Computed values

## PtAuZn (P2/m, No. 10)
r2SCAN results
number of 5d electrons per platinum atom in filled states: 9.3
mean energy of the filled platinum 5d states measured from the Fermi level: -3.11 eV
number of 5d electrons per gold atom in filled states: 9.7
mean energy of the filled gold 5d states measured from the Fermi level: -4.80 eV
number of 3d electrons per zinc atom in filled states: 10
mean energy of the filled zinc 3d states measured from the Fermi level: -7.44 eV

## U2Ta3Ge4 (Pnma, No. 62)
r2SCAN results
number of 6d electrons per uranium atom in filled states: 2.9
mean energy of the filled uranium 6d states measured from the Fermi level: -2.96 eV
number of 5f electrons per uranium atom in filled states: 2.9
mean energy of the filled uranium 5f states measured from the Fermi level: -0.61 eV
number of 5d electrons per tantalum atom in filled states: 4.0
mean energy of the filled tantalum 5d states measured from the Fermi level: -2.26 eV

## A15 Nb3In
r2SCAN results
number of 4d electrons per niobium atom in filled states: 4.3
mean energy of the filled niobium 4d states measured from the Fermi level: -1.75 eV
number of 5s electrons per indium atom in filled states: 1.0
mean energy of the filled indium 5s states measured from the Fermi level: -6.51 eV
number of 5p electrons per indium atom in filled states: 2.3
mean energy of the filled indium 5p states measured from the Fermi level: -2.61 eV

## Ti2FePd (P4/mmm, No. 123)
r2SCAN results
number of 3d electrons per titanium atom in filled states: 2.9
mean energy of the filled titanium 3d states measured from the Fermi level: -2.16 eV
number of 3d electrons per iron atom in filled states: 6.9
mean energy of the filled iron 3d states measured from the Fermi level: -2.25 eV
number of 4d electrons per palladium atom in filled states: 9.2
mean energy of the filled palladium 4d states measured from the Fermi level: -3.99 eV

## GaTaO4 (C2/m)
r2SCAN results
number of 2p electrons per oxygen atom in filled states: 4.9
O 2p-band center vs. VBM (occupied states): -2.21 eV

## LaCeO2I2 (P4mm, No. 99)
r2SCAN+rVV10 results
number of 4f electrons per cerium atom in filled states: 1.2
Ce 4f-band center vs. VBM (occupied states): -0.48 eV
number of 2p electrons per oxygen atom in filled states: 4.7
O 2p-band center vs. VBM (occupied states): -4.68 eV
number of 5p electrons per iodine atom in filled states: 5.3
I 5p-band center vs. VBM (occupied states): -3.55 eV

## La2Rh3PdIn2 (P3m1, No. 156)
r2SCAN results
number of 4d electrons per palladium atom in filled states: 9.3
mean energy of the filled palladium 4d states measured from the Fermi level: -3.05 eV
number of 5s electrons per indium atom in filled states: 1.2
mean energy of the filled indium 5s states measured from the Fermi level: -6.03 eV
number of 5p electrons per indium atom in filled states: 1.9
mean energy of the filled indium 5p states measured from the Fermi level: -2.74 eV

## C11H18Cl2N4OZn (P-1)
r2SCAN+rVV10 results
number of 2p electrons per carbon atom in filled states: 2.8
C 2p-band center vs. VBM (occupied states): -4.45 eV
number of 2p electrons per oxygen atom in filled states: 5.0
O 2p-band center vs. VBM (occupied states): -4.45 eV
number of 3p electrons per chlorine atom in filled states: 5.7
Cl 3p-band center vs. VBM (occupied states): -1.44 eV